Calculated properties

Calculations on a sheet of NbWSO3 with PBE yield a work function of 6.46 eV.